Calculated properties

[PBEsol] Pd5Se4 (P21/c, monoclinic): shortest distance between two atoms = 2.404 Å
[HSE06] Cd4S3Te (Cm, monoclinic): shortest distance between two atoms = 2.543 Å
[r2SCAN] AlY4Cl5 (C2/m, monoclinic): shortest distance between two atoms = 2.729 Å
[HSE06] NbZrNO3 (P21, monoclinic): shortest distance between two atoms = 1.917 Å
[r2SCAN] PtRuTa2 (C2/m, monoclinic): shortest distance between two atoms = 2.709 Å
[PBEsol] NiPd3Fe2 (C2/m, monoclinic): shortest distance between two atoms = 2.597 Å
[HSE06] KCNSe (P21/c): shortest distance between two atoms = 1.168 Å
[r2SCAN] MgHf5N6 (C2/m): shortest distance between two atoms = 2.205 Å